DFT results

DFT-PBEsol predicts that the band of the bend of OH bonded to Si (mixed with the antisymmetric Si-O stretch of O bonded to two Si; the lower in wavenumber of 2 such; one mode per cell) at the reacting site before the step O-H* + O-SiMe2(NMe2)* → (O)2SiMe2* + HNMe2 (earlier: SiMe2(NMe2)2 binds at O-H and loses NMe2 as HNMe2) on a-SiO2 (4.1 OH/nm²) (1.5 nm² per periodic cell) (remark: not checked against measurements; one small patch, and a learned potential made the glass; rough, from few k-points) has an integrated IR absorption intensity per cell, summed over both in-plane polarisations of 67 km/mol.